Simulation summary

[r²SCAN + spin-orbit coupling] KTbGeS4 (P21), holes: S (900 K, doping 1e+18 cm⁻³) = 715 μV/K, S (900 K, doping 1e+19 cm⁻³) = 517 μV/K, S (900 K, doping 1e+20 cm⁻³) = 320 μV/K, S (900 K, doping 1e+21 cm⁻³) = 142 μV/K